Computed values

Compound	Method	Remark	Dissociation energy at 0 K [eV]
the gas-phase dissociation W(O)H2⁻ → WH2 + O⁻	ωB97M-V//ωB97X-D3(BJ)	not checked against measurements; a ground state's spin is unsure	7.39
gas-phase dissociation Zr(NH2)(NMe2)2⁻ → Zr(NMe2)2 + NH2⁻	ωB97M-V//ωB97X-D3(BJ)	not checked against measurements; a ground state's spin is unsure; spin-contaminated	3.84
dissociation of gaseous WO(OH)⁺ into W(OH) and O⁺	ωB97M-V//ωB97X-D3(BJ)	not checked against measurements; a ground state's spin is unsure	13.13
gas-phase dissociation Mo(MeCp)2⁻ → Mo(MeCp)⁻ + MeCp	ωB97M-V//ωB97X-D3(BJ)	not checked against measurements	4.94
removal of one neutral fluorine atom from CF2ClI⁺ in vacuum to leave CFClI⁺	ωB97M-V//ωB97X-D3(BJ)	not checked against measurements	2.67
removal of one neutral bromine atom from GaBr3(CO)⁺ in vacuum to leave GaBr2(CO)⁺	ωB97M-V//ωB97X-D3(BJ)	not checked against measurements	0.86
the gas-phase dissociation Ti(SH)⁺ → Ti⁺ + SH	ωB97M-V//ωB97X-D3(BJ)	not checked against measurements; unsure, as CCSD(T) disagrees	3.08
the gas-phase dissociation WO2(OMe)2⁻ → WO2(OMe) + OCH3⁻	ωB97M-V//ωB97X-D3(BJ)	not checked against measurements	4.03